We ran DFT (r2SCAN) on Hg$_2$Cu$_4$SiGeS$_8$ (space group #6) and found that its mean electron effective mass is 0.14 electron masses.
When Ba2CN2Cl2 (space group C2/m) is calculated with DFT (r2SCAN), the mean electron effective mass is 0.49 electron masses.